Calculated properties

Calculations on Ag8Au2Sn in C2/m with r2SCAN yield an incompressibility of 104 GPa.